Computed values

[r²SCAN] PdV3N in Cmcm: net magnetic moment μ = 0.00 μB/atom
[r²SCAN] Ir4NiLa2Si3 in P-4m2: net magnetic moment μ = 0.00 μB/atom
[r²SCAN] Ga4WTi5 in P4/mmm: net magnetic moment μ = 0.10 μB/atom
[r2SCAN+U+rVV10] C3H3LiMnO6 in P2_13: net magnetic moment μ = 0.00 μB/atom
[r2SCAN+U] CoZnSi2O6 in C2/c: net magnetic moment μ = 0.00 μB/atom
[r²SCAN] Sn3MgLa5 in P6_3/mcm: net magnetic moment μ = 0.31 μB/atom
[r2SCAN+U] Mn3NiLi3O8 in P-1: net magnetic moment μ = 0.53 μB/atom
[r²SCAN] IrHg2F8 in C2/m: net magnetic moment μ = 0.09 μB/atom
[r2SCAN+rVV10] K2NiVSe4 in Fddd: net magnetic moment μ = 0.00 μB/atom
[r²SCAN] Cu5Na2Si4O14 in P-1: net magnetic moment μ = 0.00 μB/atom
[r2SCAN+U] tetragonal CrRbF3 perovskite in I4/mcm: net magnetic moment μ = 0.00 μB/atom
[r²SCAN] GaCo4Y2Ge3 in P-4m2: net magnetic moment μ = 0.00 μB/atom
[r²SCAN] Ba3RhPd in P21/m: net magnetic moment μ = 0.07 μB/atom
[r2SCAN+U] MoTaCa2O6 in P2_1/c: net magnetic moment μ = 0.00 μB/atom
[r²SCAN] Ra2OsO6H in Cm: net magnetic moment μ = 0.00 μB/atom
[r2SCAN+U] TiGeVO6 in P4_2nm: net magnetic moment μ = 0.00 μB/atom